DFT results

interface diffusion of Zn along the Cu(111)‖3C-SiC(111) coincidence interface (Si-terminated 3C-SiC), matched at 13:9 surface cells, rotated by 13.9°, SiC strained by -1.4% and -1.4% / GGA-PBEsol (remark: the same calculation in r2SCAN missed its lab check; an idealized interface) / energy of Zn in the substitutional position above its ground-state configuration there 0.00 eV / relative energy of the substitutional Zn–vacancy pair on Cu sites, referenced to the most stable Zn state there 1.02 eV